Calculated properties

## perovskite-phase SrHfO3 with 2 indium substituted for hafnium and 1 oxygen vacancy for every 8 formula units, unstressed, most stable arrangement identified, Pm space group, pseudo-cubic notation with a ≤ b ≤ c
GGA-PBEsol results
remark: the same calculation in PBEsol on the r2SCAN+rVV10 structure missed its lab check
optical permittivity along a: 4.29
optical permittivity along b: 4.50
optical permittivity along c: 4.50

## Ru(0001), with a quarter layer of O in hcp hollows (2×2), Si atom (bonded to O and 3 C) of intact adsorbed SiMe3(OH), coverage 0.99 per nm²
RPBE ΔSCF on r2SCAN+rVV10 geometries results
remark: its lab check passed, but had no case like this; the hole is probably overscreened in this small cell
core-level Si 2p3/2 binding energy (from the Fermi level, calibrated to one measured line): 101.14 eV

## adsorbed K atom on suspended single-layer penta-PdSe2
HSE06 results
remark: such values missed their lab check
transition level above valence band (+1/0): 1.45 eV
transition level below conduction band (+1/0): 0.76 eV
transition level relative to the vacuum level (+1/0): -4.52 eV

## bilayer of GaSe-type Ga2SSe (Se-Ga-Ga-S from the bottom) on HfS2 in AbC AccA stacking, atomic planes listed from the bottom, A/B/C for anions, layers strained to share one in-plane unit cell
rev-vdW-DF2 with spin-orbit coupling results
remark: not checked against measurements
valence band maximum relative to the vacuum above (at Γ): -6.201 eV
share of the valence band maximum on layer 1 from the bottom: 1 %
share of the valence band maximum on layer 2 from the bottom: 99 %
conduction band minimum relative to the vacuum above (at M): -5.511 eV
share of the conduction band minimum on layer 1 from the bottom: 100 %
share of the conduction band minimum on layer 2 from the bottom: 0.00 %

## 4H-SiC(000-1), with one H on each top C atom, after replacing 6.1 H per nm² by F, 0.98 nm² cell
r2SCAN+rVV10 results
remark: a rebuilt layer, which a real surface needn't reach; on the hexagonally stacked one of this polytype's two terraces
mean Bader charge (added F bonded to 1 Si): -0.88 e
mean F-Si bond length (added F bonded to 1 Si): 1.608 Å

## V_Ge near the SiO2/Si0.5Ge0.5(001) interface with Si0.5Ge0.5 coherently strained to Si, z = 3.7 Å into Si0.5Ge0.5, with z = 0 at interface 1, site surrounded by 1 Ge and 3 Si nearest neighbours
HSE06 results
remark: one site in one model; this method missed its lab check; includes rebonding
vertical level above valence band of Si0.5Ge0.5 (charge 0 to -1): 0.88 eV
relaxation energy after the vertical transition (charge 0 to -1): 0.30 eV
vertical level above valence band of Si0.5Ge0.5 (charge -1 to 0): 0.22 eV
relaxation energy after the vertical transition (charge -1 to 0): 0.36 eV
mass-weighted displacement ΔQ between the charge states (0/-1): 4.8 amu^½ Å

## (101)-oriented α-cristobalite SiO2 with a single-silanol surface concentration of 4.9 × 10¹⁴ cm⁻², Cl atom (in C6H18ClGaSbSi2; bonded to Ga; accepting an H bond from O) of the adsorbed product of the step O-GaCl2* + Sb(SiMe3)3 → O-GaCl(Sb(SiMe3)2)* + SiMe3Cl (earlier: GaCl3 monomer binds at O-H and loses Cl as HCl), surface coverage 0.61 nm⁻²
HSE06 ΔSCF on r2SCAN+rVV10 geometries results
remark: its lab check passed, but had no case like this; the product may have lower forms; less sure, as electrons probably drifted into a level that the hole pulls down
core-level Cl 2p3/2 binding energy (from the vacuum level of the adsorbate-free surface, calibrated to one measured line): 204.52 eV

## clean Co(0001) surface, surface Co atom (bonded to 9 Co, and to Al of the adsorbate; 0.2 Å below the adsorbate-free surface's top heavy atom) beside intact adsorbed AlCl3, surface coverage 1.19 nm⁻²
r2SCAN ΔSCF on r2SCAN+rVV10 geometries results
remark: its lab check passed, but had no case like this; at best metastable, as a reacted form is lower; about the mean of a spin-split line
core-level Co 2p3/2 binding-energy shift (relative to the substrate's own line): -0.09 eV
initial-state part of the Co 2p3/2 shift (relative to the substrate's own line): -0.26 eV
final-state (screening) part of the Co 2p3/2 shift (relative to the substrate's own line): 0.17 eV

## gas-phase Sn(CH3)Cl···Al(CH3)3 adduct formed prior to ligand exchange to Sn(CH3)2 and Al(CH3)2Cl, multiplicity = 1
ωB97X-D3(BJ) results
Al-Cl distance (bond that the reaction forms): 4.21 Å
Al-Cl Mayer bond order (bond that the reaction forms): 0.00

## the reaction Mo(CH2CHCH2)Cp(CO)2* → Mo(CH2CHCH2)(CO)2* + (Cp)* on Mo(321) precovered with 1.8 (Cp) per nm², 1.67 nm² cell
harmonic transition-state theory on optB88-vdW//rev-vdW-DF2 results
remark: the same calculation in rev-vdW-DF2 missed its lab check on clean surfaces' barriers; the barrier may be far too high, as the path may not begin at the reactant's lowest pose; a lower path, on which other bonds change too, may exist; only an estimate, as no saddle converged; may be too fast, as any rise to the separated fragments isn't counted
log10 of the reaction probability per collision from the gas (300 °C, if the layer doesn't block it): -4.0

## a-InZnO (In:Zn = 1:5), O atom (neighbours Zn at 1.99 Å (which has 5 O), Zn at 2.00 Å (4 O), Zn at 2.01 Å (4 O), Zn at 2.03 Å (4 O)), undefected host, quenched structure no. 3
LAK ΔSCF on r2SCAN geometries results
remark: not checked against measurements; a learned potential made the glass
core-level O 1s binding-energy shift (relative to its element's mean in the defect-free film): 0.15 eV

## rutile germanium dioxide, substitutional Cr impurity at the Ge site, charge +1, spin 1/2, about D2h symmetry, nucleus: Ge with 6 O at 1.86 to 1.92 Å, 3.44 Å from the atom with the most spin, mean of 4 alike
PBEsol on HSE06 geometries results
quadrupole coupling eQVzz/h of ⁷³Ge: 14.8 MHz
net spin on the atom (in its Voronoi cell): 0.001 electrons

## hydroxyl-covered monoclinic ZrO2(001) with a bridging OH density of 7.5 × 10¹⁴ cm⁻², C atom (in C5H7O2; bonded to H and 2 C) of reacted acetylacetone (enol) (split into C5H7O2 (on Zr) and H (on O)), surface coverage 0.93 nm⁻²
PBEsol ΔSCF on r2SCAN+rVV10 geometries results
remark: not checked against measurements; other products may be lower
core-level C 1s binding-energy shift (relative to C bonded to H and 2 C in gaseous Hacac): -1.22 eV

## anatase TiO2 [I41/amd], Co on Ti's site, net spin 2 μB at charge +1 and 1 μB at charge 0
DD-r2SCAN results
remark: the same atoms are lower as another defect; the host itself traps this carrier about as well
transition level above valence band (+1/0): 1.06 eV
transition level below conduction band (+1/0): 2.91 eV

## 2H-WSe2 (space group P63/mmc) with Ge replacing 2.08% of the Se atoms (6.7×10²⁰ cm⁻³), neutral dopants periodically arranged in the layered bulk, cell fixed to the undoped r2SCAN+rVV10 one, spin-orbit interaction omitted
LAK on r2SCAN+rVV10 geometries results
remark: not checked against measurements; the valence band edge is ill-defined
shift on doping of the lowest level into which the valence band edge splits: -0.104 eV
spectral weight of the lowest level into which the valence band edge splits: 77 %
shift on doping of the second-lowest level into which the valence band edge splits: 0.553 eV
spectral weight of the second-lowest level into which the valence band edge splits: 21 %

## amorphous In-Ga-Zn oxide (In:Ga:Zn = 10:1:1), Zn atom (neighbours O at 1.91, 2.02, 2.06, 2.17 and 2.30 Å; nearest metal In at 3.16 Å), defect-free, quenched sample 5
HSE06 ΔSCF on r2SCAN geometries results
remark: not checked against measurements; a learned potential made the glass
core-level Zn 2p binding-energy shift (relative to its element's mean in the defect-free film): -0.24 eV

## one fluorine atom introduced into the amorphous W4N structure, one supercell, top saddle on the easiest periodic (endless) path, surrounded by W at 2.03, 2.11, 2.12, 2.58 Å, no zero-point energy
r²SCAN results
remark: not checked against measurements; a cell of the glass isn't fully settled; the settled glass's own saddles weren't calculated, which makes the barrier unsure; for H in metallic glasses such barriers are mostly above the measured ones; a learned potential made the glass
activation energy of permeation (per atom, from F2 gas): -0.10 eV
activation energy of diffusion: 2.61 eV

## CH3C(CH)O* → CH3CCH* + O* on the Al-terminated NiAl(100) surface
optB88-vdW//rev-vdW-DF2 results
remark: the same calculation in rev-vdW-DF2 missed its lab check; the surface itself rearranges
activation barrier from the adsorbed reactant: 0.42 eV

## single Bi adatom at a triangular-microfacet step edge (B step) on the (0001) face of Hf
transition-state theory on r2SCAN+rVV10 with PBEsol's prefactor results
remark: this method missed its lab check on barriers; the slab's magnetism may be an artefact
rate per path of descending the step by a hop (25 °C): 4.5 s⁻¹
rate per path of descending the step by a hop (100 °C): 800 s⁻¹
rate per path of descending the step by a hop (250 °C): 300000 s⁻¹
rate per path of descending the step by a hop (400 °C): 8e+06 s⁻¹

## clean c-TaN(100) with a distorted structure, surface Ta atom (bonded to 5 N, and to Mo of the adsorbate; 0.5 Å below the adsorbate-free surface's top heavy atom) beside the adsorbed product of the step MoO2Cl2 → MoO2Cl* + Cl*, surface coverage 0.65 nm⁻²
r2SCAN+rVV10 results
remark: the thin slab distorts; the surface is metastable, as it has a lower form; the program warned about the relaxation's electronic state; the product may have lower forms
shortest bond length Ta-N: 2.22 Å
longest bond length Ta-N: 2.34 Å
bond length Ta-Mo (to the adsorbate): 2.50 Å

## H-terminated Ge(110) (apart from the reaction site), band of the Ge-H stretch of GeH bonded to three Ge (2 modes per cell) at the reacting site after the step B2H6(g) → BH3* + BH3(g) (at two bonded surface atoms (bare Ge and bare Ge)), A_cell = 1.4 nm²
rev-vdW-DF2 results
remark: not checked against measurements; the product may have lower forms
infrared intensity (per cell, field normal to the surface): 20 km/mol

## zircon (ZrSiO4), vacancy on the O sublattice paired with a substitutional Al impurity at the Si site, charge 0, spin 1/2, about Cs symmetry, nucleus: Zr with 8 O at 2.12 to 2.28 Å, 3.63 Å from the atom with the most spin
DD-PBE0 on HSE06 geometries results
remark: the isotropic part is numerically unsure by about 3 MHz; the isotropic part lacks core polarization
isotropic ⁹¹Zr hyperfine coupling a: -14.2 MHz

## gaseous HfCl3(hmds), name: (bis(trimethylsilyl)amido)trichlorohafnium
G0W0@ωB97X-D3(BJ)//ωB97X-D3(BJ) results
remark: not checked against measurements
binding energy of occupied level 7 (counted from the highest, with levels of like energy grouped): 12.0 eV
binding energy of occupied level 8 (counted from the highest, with levels of like energy grouped): 12.4 eV
binding energy of occupied level 9 (counted from the highest, with levels of like energy grouped): 12.4 eV
binding energy of occupied level 10 (counted from the highest, with levels of like energy grouped): 12.6 eV
binding energy of occupied level 11 (counted from the highest, with levels of like energy grouped): 12.8 eV
binding energy of occupied level 12 (counted from the highest, with levels of like energy grouped): 13.5 eV

## scission of the Si–P linkage in SiF3–PH2 (cluster representing Si:P) by the OH⁻ anion in water, explicit solvation by 3 further H2O, 1 mol dm⁻³ etchant, by an associative mechanism
ωB97M-V/C-PCM//B3LYP-D4 results
remark: this method missed its lab check
Gibbs energy of the reactant complex relative to the separated reactants (25 °C): 39.1 kJ/mol
Gibbs energy of the first intermediate relative to the separated reactants (adduct, 25 °C): -80.7 kJ/mol
Gibbs energy of the second transition state relative to the separated reactants (Si-P breaks, 25 °C): -27.9 kJ/mol
Gibbs energy of the second intermediate relative to the separated reactants (with the bond broken and a new group on the center, 25 °C): -40.9 kJ/mol
Gibbs energy of the product complex relative to the separated reactants (25 °C): -164.4 kJ/mol